DFT results

At the DFT-r2SCAN level, orthorhombic SrCaZn2 in Pmc21, No. 26 shows an ε″ (interband, 3 eV) of 3.0 and an ε″ (interband, 5 eV) of 3.7.